Task: estimate the r2SCAN+rVV10 result for barium at the rubidium position in RbCuO [No. 139] (1 in 12) (remark: doubtful: the moment doesn't fit the electron count, so bands are partly filled on this k-mesh).
Answer: total spin magnetic moment of the cell 0.630 μB and maximum spin magnetic moment on a single atom 0.018 μB

Q: What does rev-vdW-DF2 give for bismuth at the tin position in cotunnite-type SnCl$_2$ (12.5% Bi)?
A: The total spin magnetic moment of the cell is 0.999 μB and the maximum spin magnetic moment on a single atom is 0.403 μB.

Q: What does r2SCAN give for gallium at the carbon position in eitelite Na$_2$MgC$_2$O$_6$ (1 in 8)?
A: The total spin magnetic moment of the cell is 1 μB and the maximum spin magnetic moment on a single atom is 0.152 μB.

Q: What does optB88-vdW give for hafnium at the tungsten position in orthorhombic WO$_3$ [No. 60] (1 in 8) (remark: doubtful: the moment doesn't fit the electron count, so bands are partly filled on this k-mesh)?
A: The total spin magnetic moment of the cell is 1.331 μB and the maximum spin magnetic moment on a single atom is 0.090 μB.

Q: What does PBEsol give for the neutral sulfur self-interstitial in kaliochalcite (KH$_3$Cu$_2$S$_2$O$_{10}$) (36-atom cell)?
A: The total spin magnetic moment of the cell is 2 μB and the maximum spin magnetic moment on a single atom is 0.614 μB.

Task: estimate the r2SCAN result for a neutral vacant oxygen site (next to 2 Fe and 2 Zr) in Fe$_2$ZrO$_5$ [No. 63] (48-atom cell) (remark: doubtful: the run may have ended in a false, metastable or unconverged electronic or spin state).
Answer: total spin magnetic moment of the cell 0.182 μB

Task: estimate the r2SCAN result for arsenic at the selenium position (site 1 of 6) in Cs$_2$ZnP$_2$Se$_6$ [No. 2] (1 in 24).
Answer: total spin magnetic moment of the cell 1.001 μB and maximum spin magnetic moment on a single atom 0.249 μB

Task: estimate the r2SCAN-L result for cadmium at the aluminum position (site 1 of 3) in In$_2$Ga$_3$Al$_3$N$_8$ [No. 160] (16.7% Cd) (remark: doubtful: the moment doesn't fit the electron count, so bands are partly filled on this k-mesh).
Answer: total spin magnetic moment of the cell 0.531 μB and maximum spin magnetic moment on a single atom 0.290 μB

Q: What does PBEsol give for barium substituting for potassium (next to 3 Bi and 6 K) in RbK₂Bi [P6̄m2, hexagonal] (1/12 substitution) (remark: doubtful: the moment doesn't fit the electron count, so bands are partly filled on this k-mesh)?
A: The total spin magnetic moment of the cell is 0.750 μB and the maximum spin magnetic moment on a single atom is 0.105 μB.

Task: estimate the r2SCAN+D3(BJ) result for Bi substituting for Si in thortveitite (Sc2Si2O7) [C2/m] (1 in 8).
Answer: total spin magnetic moment of the cell 1 μB and maximum spin magnetic moment on a single atom 0.357 μB

Task: estimate the r2SCAN result for a neutral vacant aluminum site (site 1 of 7) in Al$_7$P$_5$As$_2$ [No. 8] (42-atom cell).
Answer: total spin magnetic moment of the cell 3 μB and maximum spin magnetic moment on a single atom 0.367 μB

Task: estimate the DD-RSH-CAM result for tin at the bismuth position in Ca$_4$BiTe$_2$I [No. 139] (1 in 4).
Answer: total spin magnetic moment of the cell 1 μB and maximum spin magnetic moment on a single atom 0.294 μB